DFT results

Within rev-vdW-DF2, the AbC AbC-stacked ZrSSe/SnS2 heterobilayer with ZrSSe on top, ordered Se-Zr-S from the bottom (registry given bottom first, anions in caps, strained to a shared lattice constant a) (remark: not checked against measurements; sensitive to the choice of valence shells) is found to have a distance from the top atomic plane of the lower layer to the bottom atomic plane of the upper layer of 2.909 Å.
a bilayer of H-WSeTe (Te-W-Se from the bottom) on H-WSeTe (Se-W-Te from the bottom) in AbA BaB stacking (sites lettered from the bottom, anions in capitals) was studied in rev-vdW-DF2 (remark: not checked against measurements; sensitive to the choice of valence shells), where its distance from the top atomic plane of the lower layer to the bottom atomic plane of the upper layer equals 3.452 Å.
Within DFT-LDA, an antiparallel bilayer of Bi2Se3 in AbCaB CbAcB stacking (site order: bottom to top, uppercase = anion) (remark: not checked against measurements) is found to have a distance from the top atomic plane of the lower layer to the bottom atomic plane of the upper layer of 2.540 Å, an electrostatic potential jump from the vacuum below to the vacuum above of 34.1 mV, an interlayer shear phonon frequency with the layers treated as rigid of 13.9 cm^-1, a rigid-layer breathing mode frequency of 23.4 cm^-1 and a V_top − V_bottom (mean electrostatic potential at each layer's atoms) of 24.7 mV.
a parallel bilayer of GaSe-type AlS on GaS in AbbA BccB stacking (registry given bottom first, anions in caps, strained to a shared lattice constant a) was studied in optB86b-vdW (remark: not checked against measurements), where its distance from the top atomic plane of the lower layer to the bottom atomic plane of the upper layer equals 3.155 Å, its electrostatic potential jump from the vacuum below to the vacuum above equals 24.5 mV, its interlayer shear phonon frequency with the layers treated as rigid equals 18.3 cm^-1 and its rigid-layer breathing mode frequency equals 35.9 cm^-1.
Within optB86b-vdW, a parallel bilayer of MgI2 in AbC AbC stacking (sites lettered from the bottom, anions in capitals) (remark: not checked against measurements; sensitive to the choice of valence shells) is found to have a distance from the top atomic plane of the lower layer to the bottom atomic plane of the upper layer of 3.502 Å.
Within DFT-LDA, a bilayer of ZrSSe (Se-Zr-S from the bottom) on GaSe in AbbA BcA stacking (sites lettered from the bottom, anions in capitals, strained to a common lattice) (remark: not checked against measurements) is found to have a distance from the top atomic plane of the lower layer to the bottom atomic plane of the upper layer of 2.954 Å, an electrostatic potential jump from the vacuum below to the vacuum above of -89.8 mV, an interlayer shear phonon frequency with the layers treated as rigid of 17.6 cm^-1 and a rigid-layer breathing mode frequency of 33.6 cm^-1.